With rev-vdW-DF2, we obtain for the CH$_3$O + NH$_3$ → CH$_3$OH + NH$_2$ reaction with all species adsorbed on Hf/N-terminated HfN(100) a r(N···H) of the scissile bond in the transition structure of 3.86 Å, an oxygen-hydrogen distance in the activated complex (bond being formed) of 0.97 Å, an imaginary frequency of the transition state (magnitude, rigid slab) of 323 cm^-1, a total net Bader charge of the adsorbed species in the TS geometry of -0.71 e and a ZPE correction to the forward barrier of -0.05 eV.